Calculated properties

According to PET-OMat-S (machine-learned potential), Nb5MnPt4 [P4/mmm] has a K0 of 213 GPa.